Calculated properties

hexagonal MgPdAu6 in P-6m2 was studied in r²SCAN, where its mean ε2 over 800–2500 nm (interband only, no Drude term) equals 25.
Within r2SCAN+rVV10, tetragonal La2MgCoSb in P4/mmm is found to have a mean ε2 over 800–2500 nm (interband only, no Drude term) of 27.
Within r²SCAN, tetragonal CoNiPt in I4mm is found to have a mean ε2 over 800–2500 nm (interband only, no Drude term) of 47.
Within r²SCAN, La2MgRh4As3 in P-4m2 is found to have a mean ε2 over 800–2500 nm (interband only, no Drude term) of 30.
Sc4VRu5 in P4/mmm was studied in r²SCAN, where its mean ε2 over 800–2500 nm (interband only, no Drude term) equals 28.
monoclinic NiIr2Ge4 in C2/m was studied in r²SCAN, where its mean ε2 over 800–2500 nm (interband only, no Drude term) equals 23.
tetragonal Ti4Fe5Zn in P4/mmm was studied in r²SCAN, where its mean ε2 over 800–2500 nm (interband only, no Drude term) equals 37.
Within r2SCAN+rVV10, tetragonal Sr2RhN in P4/mmm is found to have a mean ε2 over 800–2500 nm (interband only, no Drude term) of 12.
Within r2SCAN+rVV10, tetragonal CaAg2BiSb in P4/nmm is found to have a mean ε2 over 800–2500 nm (interband only, no Drude term) of 12.
HfTaSb in I4/mmm was studied in r²SCAN, where its mean ε2 over 800–2500 nm (interband only, no Drude term) equals 29.
tetragonal Pd12Sn3Ge in P4/mmm was studied in r²SCAN, where its mean ε2 over 800–2500 nm (interband only, no Drude term) equals 48.
Within r²SCAN, monoclinic Ca3Ga2Ge4 in C2/m is found to have a mean ε2 over 800–2500 nm (interband only, no Drude term) of 14.
Within r2SCAN+rVV10, orthorhombic KTl2Sb in Cmcm is found to have a mean ε2 over 800–2500 nm (interband only, no Drude term) of 15.
Within r²SCAN, tetragonal Hf3Pd5 in P4/mmm is found to have a mean ε2 over 800–2500 nm (interband only, no Drude term) of 26.
monoclinic Sc3BiPO in P21/m was studied in r²SCAN, where its mean ε2 over 800–2500 nm (interband only, no Drude term) equals 9.7.
Within r²SCAN, orthorhombic NiCuAuZn in Pmmm is found to have a mean ε2 over 800–2500 nm (interband only, no Drude term) of 35.
tetragonal ZrRhIrSn in I-4m2 was studied in r²SCAN, where its mean ε2 over 800–2500 nm (interband only, no Drude term) equals 27.
orthorhombic Mg2AgZn3 in Fmmm was studied in r²SCAN, where its mean ε2 over 800–2500 nm (interband only, no Drude term) equals 48.
Within r²SCAN, Sc4PTe2S in P2/m is found to have a mean ε2 over 800–2500 nm (interband only, no Drude term) of 13.
monoclinic Hf4ZrMo in C2/m was studied in r²SCAN, where its mean ε2 over 800–2500 nm (interband only, no Drude term) equals 42.
Within r²SCAN, trigonal Mg10In6Ga in P-31m is found to have a mean ε2 over 800–2500 nm (interband only, no Drude term) of 65.
Within r²SCAN, tetragonal Hf2NbIn in P4/mmm is found to have a mean ε2 over 800–2500 nm (interband only, no Drude term) of 24.
Within r²SCAN, Au2CuGa in Amm2 is found to have a mean ε2 over 800–2500 nm (interband only, no Drude term) of 32.
orthorhombic Cr5Rh in Cmmm was studied in r²SCAN, where its mean ε2 over 800–2500 nm (interband only, no Drude term) equals 32.
YPtAl6 in P4/mmm was studied in r²SCAN, where its mean ε2 over 800–2500 nm (interband only, no Drude term) equals 38.
orthorhombic Ru3B in Cmcm was studied in r²SCAN, where its mean ε2 over 800–2500 nm (interband only, no Drude term) equals 77.
Within r²SCAN, orthorhombic Lu2Pt in Pnma is found to have a mean ε2 over 800–2500 nm (interband only, no Drude term) of 30.
tetragonal Zr2WPt in P4/mmm was studied in r²SCAN, where its mean ε2 over 800–2500 nm (interband only, no Drude term) equals 40.
tetragonal CaScZrIr2 in I-4m2 was studied in r²SCAN, where its mean ε2 over 800–2500 nm (interband only, no Drude term) equals 21.
Within r²SCAN, monoclinic Sc4SbAs2Se in P2/m is found to have a mean ε2 over 800–2500 nm (interband only, no Drude term) of 6.2.
orthorhombic HfTa5Mn6 in Cmmm was studied in r²SCAN, where its mean ε2 over 800–2500 nm (interband only, no Drude term) equals 11.
tetragonal Ti2CrRh in P4/mmm was studied in r²SCAN, where its mean ε2 over 800–2500 nm (interband only, no Drude term) equals 44.